Simulation summary

Compound	Space group	Case	Functional	Remark	Franck–Condon relaxation energy in charge state +3 after a vertical transition from charge state +2 [eV]	Mean number of phonons emitted (Huang–Rhys factor) on relaxing in charge state +3 from the charge +2 geometry	Effective phonon energy at charge +3, +3/+2 configuration coordinate [meV]	Franck–Condon relaxation energy in charge state +2 after a vertical transition from charge state +3 [eV]	Mean number of phonons emitted (Huang–Rhys factor) on relaxing in charge state +2 from the charge +3 geometry	Effective phonon energy at charge +2, +3/+2 configuration coordinate [meV]
monoclinic HfO2	No. 14	Rh(i), total magnetization (μB): 0 for q = +3, 1 for q = +2	HSE06	a lower electronic state was found; such values missed their lab check	1.66	43	34	2.22	57	36